First-principles data

DFT-r2SCAN predicts that brannerite-type ZnV2O6 (C2/m) has a number of 3d electrons per zinc atom in filled states of 9.9, a centre of gravity of the occupied Zn 3d states with respect to the top of the valence band of -4.45 eV, a number of 3d electrons per vanadium atom in filled states of 2.9, a centre of gravity of the occupied V 3d states with respect to the top of the valence band of -3.48 eV, a number of 2p electrons per oxygen atom in filled states of 4.8 and a centre of gravity of the occupied O 2p states with respect to the top of the valence band of -2.62 eV.
DFT-r2SCAN predicts that Hf$_{4}$CuGaC$_{2}$ (No. 187) has an average volume per atom of 15.8 Å³/atom.
DFT-r2SCAN predicts that Tl$_{3}$ScF$_{6}$ (No. 225) has a dE_g/dP of -121 meV/GPa, a theoretical volumetric deformation potential of the energy gap of 5.10 eV, a theoretical volume deformation potential of the minimum direct band gap of 4.48 eV and an incompressibility K of 42.0 GPa.
DFT-r2SCAN gives cadmium(II) phosphate (No. 14) a theoretical E$_{g}$ of 2.92 eV.
DFT-r2SCAN predicts that Mg2Ag7Sn2 (C2/m) has a reflectance at 450 nm of 67 %, a reflectance at 550 nm of 64 %, a reflectance at 633 nm of 68 % and a reflectance at 650 nm of 68 %.
DFT-r2SCAN gives SrCa$_{2}$Rh (No. 63) a strontium 4d density of states at the Fermi energy per eV per strontium atom of 0.63, a calcium 3d density of states at the Fermi energy per eV per calcium atom of 0.36 and a rhodium 4d density of states at the Fermi energy per eV per rhodium atom of 0.29.
r2SCAN+rVV10 predicts that RbTbIn$_{2}$I$_{6}$ (No. 146) (remark: 4f levels left out) has a convex hull distance ΔE$_{hull}$ of 63 meV atom⁻¹ and a ρ of 4.47 g/cm^3.
r2SCAN shifted to the HSE06 gap gives Li$_{2}$Cu$_{2}$ZrS$_{4}$ (No. 12) a long-wavelength refractive index of 2.80, a high-frequency dielectric constant of 7.82, a refractive index at 589 nm of 3.18, a long-wavelength refractive-index anisotropy of 0.370, a birefringence at a wavelength of 589 nm of 0.772 and a photon energy hν at the 1 per micron onset of direct absorption of 1.46 eV.